First-principles data

crystal & system & method & remark & result \\
\hline
the reaction MoO2Br2* → MoO2Br* + Br* on Si-terminated tetragonal MoSi2(112) precovered with 16.9 Si per nm² & 1.24 nm² cell & harmonic transition-state theory on r2SCAN+rVV10//rev-vdW-DF2 & the same calculation in rev-vdW-DF2 missed its lab check on clean surfaces' barriers; the surface itself rearranges; the layer rearranges into a lower form than its reference; the layer has a lower arrangement that the search missed; counts from the reactant's rearranged layer; the top may be too high, as its layer is in a higher form than the reactant's; may be too fast, as any rise to the separated fragments isn't counted & log10 of the forward rate constant in s⁻¹ (200 °C) 11.2; log10 of the forward rate constant in s⁻¹ (300 °C) 11.4; log10 of the forward rate constant in s⁻¹ (400 °C) 11.6 \\
H abstraction from the hfac ligand, Rh(hfac)(CO)2* → Rh(CF3C(O)CC(CF3)O)(CO)2* + H*, on NH-covered Rh(111) (5.7 nm⁻²) & 1.57 nm² cell, hfac: hexafluoroacetylacetonate & harmonic transition-state theory on RPBE//rev-vdW-DF2 & the barrier may be too high, as the path starts above the reactants' lowest state; may be too fast, as any rise to the separated fragments isn't counted & log10 of the forward rate constant in s⁻¹ (200 °C) -19.4; log10 of the forward rate constant in s⁻¹ (300 °C) -13.8; log10 of the forward rate constant in s⁻¹ (400 °C) -9.9; log10 of the reaction probability per collision from the gas (300 °C, if the layer doesn't block it) -29.1 \\